Calculated properties

formula	case	theory	remark	molecular adsorption energy (negative if bound) [eV]
amorphous SiO2 with 4.1 OH per 100 Å² of surface	WF6 adsorbed on a full inhibitor layer of acetic acid (bound by AcOH + OH* → C2H3O2* + H2O; 3.4 per nm²), 1.45 nm² surface unit cell	rev-vdW-DF2//r2SCAN+rVV10	not checked against measurements; one patch of a glass that a learned potential made; the slab has a lower form	-0.32